Simulation summary

compound	symmetry	system	functional	result
rhombohedral DyCu31O48	R3	-	DFT-HSE06	ΔE$_{f}$ -0.34 eV/atom
KCr2O4	P21/m	-	r2SCAN+U	elastic shear modulus 40 GPa; elastic modulus 103 GPa
Ba$_{3}$SbBO$_{3}$	P6$_{3}$/mmc, #194	-	r2SCAN+rVV10	K$_{0}$ 50 GPa
SrZn$_{12}$	Fm$\bar{3}$c, #226	compare: mixture	PBEsol against the same mixture relaxed again	formation energy with respect to competing phases (PBEsol) 5 meV atom⁻¹
ZnGaGeN$_{3}$	Cc, #9	-	the study of doping limits (r2SCAN, against HSE06's band edges)	p-type doping limit relative to the valence band maximum 1.81 eV; depth of the n-type pinning level below the bottom of the conduction band 0.56 eV; min(n-type doping limit below CBM, p-type doping limit above VBM) 0.56 eV
MgZnO$_{2}$	I4$_{1}$/amd, #141	Cu substituting for Mg	r2SCAN, against HSE06's band edges	donor ionization energy 2.61 eV; acceptor energy level E$_{A}$ measured from the top of the valence band 2.84 eV; depth of the deepest copper defect level 1.14 eV
Mg$_{3}$Zn$_{5}$Pt$_{4}$O$_{16}$	Cm, #8	-	derived from HSE06, and from the study of doping limits (r2SCAN, against HSE06's band edges)	energy difference between the n-type and p-type doping limits 0.76 eV
full-Heusler Ni$_{2}$ZrSn(110)	-	ISPIN = 1	DFT-r2SCAN	surface formation energy 1.56 J/m^2